Simulation summary

Compound, Symmetry, System, Functional, Remark, γ_surf [J/m2]
AgCu6, C2/m, "(001) facet, film thickness 11.5 Å", PET-OMAD-S (machine-learned potential), -, 2.08
wurtzite AlP, -, "(11-20) facet, film thickness 7.7 Å", PBE+D3, doubtful: it includes the strain energy of another functional's geometry, 1.01